Computed values

compound	space group	system	theory	result
Al7Ga5	C2/m, no. 12	-	HSE06	density of states within about 0.4 eV of the Fermi energy 0.342 states/eV per atom
(110) Fe4Ge surface	I4/m, no. 87	t_film = 4.4 Å	PBEsol	surface energy 3.15 J m⁻²